Calculated properties

compound & space group & functional & result \\
\hline
As4K4NiPd & C2/m, no. 12 & DFT (PBEsol) & average nearest-neighbor distance around Ni (CN = 4) 2.334 Å; average nearest-neighbor distance around Pd (CN = 4) 2.502 Å \\
Hf3CoNiSi3 & Cmc21 & r2SCAN meta-GGA & average nearest-neighbor distance around Ni (CN = 4) 2.317 Å \\